compound, space group, case, theory, remark, result
ZrCoSi, "Cmcm, orthorhombic", -, BEEF-vdW, -, density of electronic states g(E) within roughly 0.4 eV on either side of the Fermi level 0.621 states/eV per atom
Mg₂Pt₆B, "Fm3̄m, cubic", "neutral magnesium vacancy (VMg), 36-atom cell", r2SCAN+D3(BJ)-ATM, -, density of electronic states g(E) within roughly 0.4 eV on either side of the Fermi level 0.544 states/eV per atom
HfZrGe2, R-3m, -, r²SCAN, -, density of electronic states g(E) within roughly 0.4 eV on either side of the Fermi level 0.222 states/eV per atom
La₂InGe, "Amm2, orthorhombic", "neutral lanthanum vacancy (VLa) (next to 4 Ge and 3 In), 28-atom cell", r2SCAN+SOC, -, density of electronic states g(E) within roughly 0.4 eV on either side of the Fermi level 0.749 states/eV per atom
ZrPd₁₄Au, "P4/mmm, tetragonal", "neutral palladium vacancy (VPd) (site 1 of 5), 32-atom cell", r²SCAN, -, density of electronic states g(E) within roughly 0.4 eV on either side of the Fermi level 1.091 states/eV per atom
V₂MoRu, "P4/mmm, tetragonal", "neutral vanadium vacancy (Vac_V), 32-atom cell", WC, -, density of electronic states g(E) within roughly 0.4 eV on either side of the Fermi level 0.699 states/eV per atom
LiMoOsAl, "F4̄3m, cubic", -, PBEsol, -, density of electronic states g(E) within roughly 0.4 eV on either side of the Fermi level 0.228 states/eV per atom
Ag₅Al₂, "P1̄, triclinic", "indium atom occupying an aluminum lattice site (InAl), 1 in 8", WC, -, density of electronic states g(E) within roughly 0.4 eV on either side of the Fermi level 0.276 states/eV per atom
Ta₂W₃MoN₆, "P3m1, trigonal", "neutral nitrogen vacancy (VN) (next to 3 Mo and 1 W), 48-atom cell", r²SCAN, -, density of electronic states g(E) within roughly 0.4 eV on either side of the Fermi level 0.530 states/eV per atom
V₂CS₂, "P3̄m1, trigonal", "neutral sulfur on the carbon site (S_C), 35-atom cell", LDA, -, density of electronic states g(E) within roughly 0.4 eV on either side of the Fermi level 0.465 states/eV per atom
Si3Te4, C2/m, -, r²SCAN, -, density of electronic states g(E) within roughly 0.4 eV on either side of the Fermi level 0.310 states/eV per atom
TiIr₄Zn₂Ga, "P4/mmm, tetragonal", "neutral titanium vacancy (VTi), 32-atom cell", SG4, -, density of electronic states g(E) within roughly 0.4 eV on either side of the Fermi level 0.402 states/eV per atom
Ru₄Pt, "P6₃/mmc, hexagonal", -, PBEsol, -, density of electronic states g(E) within roughly 0.4 eV on either side of the Fermi level 0.926 states/eV per atom; VRH shear modulus G 163.0 GPa; polycrystalline Young's modulus (Hill) 420.1 GPa; single-crystal elastic constant C11 576.6 GPa; single-crystal elastic constant C12 221.7 GPa; single-crystal elastic constant C13 195.7 GPa
Sr₂IrPdO₆, "P1̄, triclinic", "neutral strontium vacancy (VSr), 30-atom cell", PBEsol, doubtful, density of electronic states g(E) within roughly 0.4 eV on either side of the Fermi level 0.490 states/eV per atom; spin polarization near EF -4.80 %; total spin moment ms of the cell 2.138 μ_B; largest local spin magnetic moment μ_spin 0.803 μ_B
Hf₂Mo₃Cr, "R3̄m, rhombohedral", -, TASK, -, density of electronic states g(E) within roughly 0.4 eV on either side of the Fermi level 0.534 states/eV per atom
In₃AlN₃As, "Pm, monoclinic", -, optPBE-vdW, -, density of electronic states g(E) within roughly 0.4 eV on either side of the Fermi level 0.149 states/eV per atom